{"formula": "densified glassy SiO2", "case": "one H2 molecule, lowest-energy interstitial site of one cell, centre 2.99 Å from the nearest pristine host atom, shortest contact with the host H···O 2.69 Å", "xc": "PBE0-D3(BJ) on r2SCAN+rVV10 geometries", "remark": "not checked against measurements; the glass is a bond-switching model", "incorporation energy E_inc (free-gas reference, negative means bound) [eV]": -0.16}
{"formula": "orthorhombic zirconium digermanide", "sg": "Cmcm", "case": "after r2SCAN structural relaxation, unit cell with c < a < b", "xc": "LAK + Boltzmann transport with a constant mean free path", "remark": "the same calculation in r2SCAN missed its lab check; so anisotropic that a polycrystal's value can lie far from the mean", "apparent charge-carrier density from the modulus of the mean Hall constant at 295 K [×10²² cm⁻³]": 0.273, "Hall mobility μH at 295 K per nanometer of mean free path [cm2/V·s]": 9.28}
{"formula": "cubic germanium", "sg": "Fd-3m", "case": "Tl substituting for Ge at an intrinsic stacking fault (ISF) on (111), charge q = -1, vs. the same site in the bulk crystal", "xc": "PBEsol on rescaled r2SCAN geometries (VASP)", "remark": "not checked against measurements", "site energy at 0.4 Å from the fault center (hexagonal stacking) [eV]": -0.022, "site energy at 2.9 Å from the fault center (hexagonal stacking) [eV]": -0.023}
{"formula": "wurtzite ZnO", "sg": "P63mc", "case": "P on O's site, charge 0, spin 1/2, about C1 symmetry, nucleus: Zn with 3 O at 1.95 to 1.98 Å and 1 P at 2.29 Å, 2.29 Å from the atom with the most spin", "xc": "r2SCAN on HSE06 geometries", "⁶⁷Zn electric quadrupole coupling e²qQ/h [MHz]": 14.0, "spin density integrated over the atom's Voronoi cell [electrons]": 0.051}
{"formula": "HfI4 on the bare cobalt (0001) surface", "case": "molecular adsorbate, areal density 1.19 nm⁻²", "xc": "rev-vdW-DF2", "remark": "the same calculation in r2SCAN+rVV10 missed its lab check", "adsorption energy, negative when adsorption is favourable [eV]": -4.06}
{"formula": "amorphous In-Ga-Zn-O (In:Ga:Zn = 2:1:1)", "case": "O atom (bonded to 2 In, 1 Ga and 1 Zn; 2.90 Å from the defect) at an O vacancy (charge 0; the missing O was bonded to 2 In and 1 Ga; nearest metals Ga at 1.6 Å, In at 1.9 Å, In at 2.6 Å, Zn at 2.7 Å and Zn at 2.9 Å)", "xc": "r2SCAN", "remark": "such values missed their lab check; a learned potential made the glass", "¹⁷O quadrupolar coupling constant C_Q [MHz]": 3.71, "quadrupolar asymmetry parameter ηQ": 0.74}
{"formula": "gas-phase dissociative ionization e⁻ + Rh(Me-amd)(CO)2 → Rh(CO)2⁺ + Me-amd + 2 e⁻", "case": "Me-amd: N,N'-dimethylacetamidinato", "xc": "r2SCAN-D4//ωB97X-D3(BJ)", "remark": "not checked against measurements; a ground state's spin is unsure", "thermodynamic threshold energy at 0 K [eV]": 11.82}
{"formula": "beta-trisilicon tetranitride", "sg": "P6_3/m", "case": "O_N–C_Si, lowest-energy structure taken separately for each charge", "xc": "DD-r2SCAN", "remark": "the supercell may bias an open shell's anisotropy; not checked against measurements", "strain derivative of the formation energy in charge state 0 under tensile biaxial strain in the (001) plane [meV/%]": 19, "strain sensitivity of the defect formation energy under [100] uniaxial tensile stress, signed minimum over orientations (q = 0) [meV/%]": -73, "strain derivative of the defect formation energy for uniaxial stress along [100] (tensile strain positive), charge state 0, maximum over defect orientations [meV/%]": 114}